With r2SCAN+D3(BJ), we obtain for silicon at the antimony position in monoclinic AsSbTe3 (C2/m) (on 1 of 6 sublattice sites) a lattice parameter along the a axis of 14.69 angstrom, a b-axis length of 4.112 angstrom, a unit cell dimension c of 10.23 angstrom, an average distance from the impurity site to the 6 nearest atoms of 2.810 angstrom and a per-atom volume change ΔV/V0 of -1.973 %.
Calculations on cubic OY3Zr (Pm-3m) with r²SCAN yield a lattice parameter along the a axis of 4.845 angstrom.
Calculations on selenium at the phosphorus position in hexagonal ordered Hf0.5Ti0.5As0.5P0.5 (P63mc) (on 1 of 8 sublattice sites) with r²SCAN yield a lattice parameter along the a axis of 3.659 angstrom, a unit cell dimension c of 12.18 angstrom, an average distance from the impurity site to the 6 nearest atoms of 2.624 angstrom and a per-atom volume change ΔV/V0 of 0.834 %.
With GGA-PBEsol, we obtain for Ga substituting for Si in FeCoSi (Pnma) (25% Ga) a lattice parameter along the a axis of 4.831 angstrom, a b-axis length of 3.775 angstrom, a unit cell dimension c of 7.104 angstrom, an average distance from the impurity site to the 10 nearest atoms of 2.452 angstrom and a per-atom volume change ΔV/V0 of 3.041 %.
Calculations on thallium at the cadmium position in monoclinic ordered CdSnP0.5As1.5 (C2) (on 1 of 8 sublattice sites) with r²SCAN yield a lattice parameter along the a axis of 13.37 angstrom, a b-axis length of 6.136 angstrom, a unit cell dimension c of 6.110 angstrom, an average distance from the impurity site to the 4 nearest atoms of 2.723 angstrom and a per-atom volume change ΔV/V0 of 1.526 %.
Calculations on gallium at the cobalt position (next to 4 Al, 4 Co and 4 Ta) in tetragonal Al3Co3Ta2 (P-4m2) (on 1 of 12 sublattice sites) with GGA-PBEsol (remark: doubtful) yield a lattice parameter along the a axis of 3.774 angstrom, a unit cell dimension c of 7.660 angstrom, an average distance from the impurity site to the 12 nearest atoms of 2.721 angstrom and a per-atom volume change ΔV/V0 of 1.434 %.
With GGA-PBEsol, we obtain for gallium at the selenium position in orthorhombic ClEuO3Se (Pnma) (on 1 of 4 sublattice sites) a lattice parameter along the a axis of 7.409 angstrom, a b-axis length of 7.027 angstrom, a unit cell dimension c of 8.824 angstrom, an average distance from the impurity site to the 3 nearest atoms of 1.827 angstrom and a per-atom volume change ΔV/V0 of 0.664 %.
Calculations on tetragonal PdPt6Sn (P4/mmm) with r²SCAN yield a lattice parameter along the a axis of 3.994 angstrom and a unit cell dimension c of 7.876 angstrom.
Calculations on La2ZnO2 (I4/mmm) with r²SCAN yield a lattice parameter along the a axis of 4.149 angstrom and a unit cell dimension c of 12.74 angstrom.
With r²SCAN, we obtain for iron at the copper position in cubic AsCu3S4 (P-43m) (on 1 of 12 sublattice sites) a lattice parameter along the a axis of 5.280 angstrom, an average distance from the impurity site to the 4 nearest atoms of 2.260 angstrom and a per-atom volume change ΔV/V0 of 1.160 %.
Calculations on indium at the cadmium position (next to 4 S) in monoclinic Cd3Pb3S4Se2 (Cm) (on 1 of 9 sublattice sites) with r²SCAN yield a lattice parameter along the a axis of 15.25 angstrom, a b-axis length of 4.458 angstrom, a unit cell dimension c of 10.65 angstrom, an average distance from the impurity site to the 4 nearest atoms of 2.719 angstrom and a per-atom volume change ΔV/V0 of 0.393 %.
With r²SCAN, we obtain for Mg substituting for Sc in Ba3Sc2ZrO9 (P-3m1) (25% Mg) a lattice parameter along the a axis of 5.902 angstrom, a unit cell dimension c of 7.256 angstrom, an average distance from the impurity site to the 6 nearest atoms of 2.085 angstrom and a per-atom volume change ΔV/V0 of -0.769 %.
With GGA-PBEsol, we obtain for CoNiB (Fdd2) a lattice parameter along the a axis of 7.862 angstrom, a b-axis length of 9.176 angstrom, a unit cell dimension c of 6.051 angstrom, a crystallographic density Dx of 7.816 g/cm^3, a mean NN distance of 1.952 angstrom and a shortest interatomic distance of 1.927 angstrom.
When O4SrW (scheelite, I41/a) is measured, the density is 6.35 g/cm³ (calculated from X-ray cell). Calculations on orthorhombic O4SrW (Cmc21) with GGA-PBEsol yield a lattice parameter along the a axis of 3.868 angstrom, a b-axis length of 14.55 angstrom, a unit cell dimension c of 5.694 angstrom, a crystallographic density Dx of 6.955 g/cm^3, a mean NN distance of 1.965 angstrom and a shortest interatomic distance of 1.791 angstrom.
With GGA-PBEsol, we obtain for monoclinic AgNi2Sb4 (C2/m) a lattice parameter along the a axis of 7.029 angstrom, a b-axis length of 4.051 angstrom, a unit cell dimension c of 10.56 angstrom, a crystallographic density Dx of 8.062 g/cm^3, a mean NN distance of 2.602 angstrom and a mean interatomic distance between nickel and its 8 nearest neighbouring atoms of 2.741 angstrom.
With r²SCAN, we obtain for antimony at the tin position in hexagonal CoMg2Sn (P63/mmc) (on 1 of 8 sublattice sites) a lattice parameter along the a axis of 4.390 angstrom, a unit cell dimension c of 8.643 angstrom, an average distance from the impurity site to the 3 nearest atoms of 2.500 angstrom and a per-atom volume change ΔV/V0 of -0.163 %.
Calculations on silver at the rhodium position (site 2 of 3) in tetragonal IrPt4Rh5 (P4/mmm) (dopant: Ag, 10%) with r²SCAN yield a lattice parameter along the a axis of 2.736 angstrom, a unit cell dimension c of 19.48 angstrom, an average distance from the impurity site to the 12 nearest atoms of 2.780 angstrom and a per-atom volume change ΔV/V0 of 1.054 %.
Calculations on an isolated sheet of ordered Zr0.5Ti0.5SeTe with r²SCAN yield a lattice parameter along the a axis of 3.784 angstrom, a b-axis length of 13.16 angstrom and a z_max − z_min of the atomic positions of 3.703 angstrom.
With r²SCAN, we obtain for orthorhombic GeTaV (Pnma) a lattice parameter along the a axis of 6.590 angstrom, a b-axis length of 3.444 angstrom and a unit cell dimension c of 8.001 angstrom.
Calculations on tetragonal AlCo2Ir2MgTi2 (P-4m2) with r²SCAN yield a lattice parameter along the a axis of 4.262 angstrom and a unit cell dimension c of 6.032 angstrom.
Calculations on tetragonal BaCuLaO4 (I4mm) with r²SCAN yield a lattice parameter along the a axis of 3.891 angstrom and a unit cell dimension c of 12.99 angstrom.
Calculations on antimony at the selenium position (site 3 of 3) in monoclinic ordered MoSe0.75Te1.25 (Pm) (on 1 of 6 sublattice sites) with r2SCAN+rVV10 yield a lattice parameter along the a axis of 5.990 angstrom, a b-axis length of 3.484 angstrom, a unit cell dimension c of 13.87 angstrom, an average distance from the impurity site to the 3 nearest atoms of 2.749 angstrom and a per-atom volume change ΔV/V0 of 0.284 %.
Calculations on Te substituting for At in AgIn2Po3At (P1) (1 in 4) with r²SCAN yield a lattice parameter along the a axis of 4.524 angstrom, a b-axis length of 7.936 angstrom, a unit cell dimension c of 8.129 angstrom, an average distance from the impurity site to the 2 nearest atoms of 2.693 angstrom and a per-atom volume change ΔV/V0 of -2.074 %.
With r²SCAN, we obtain for gallium at the silicon position (site 2 of 5) in hexagonal GeSi5 (P-6m2) (on 1 of 40 sublattice sites) a lattice parameter along the a axis of 3.855 angstrom, a unit cell dimension c of 19.19 angstrom, an average distance from the impurity site to the 4 nearest atoms of 2.409 angstrom and a per-atom volume change ΔV/V0 of 0.211 %.